- Cl2Os4Sc2Zr3 in P-4m2: DFT-PBE computed band gap 0.00 eV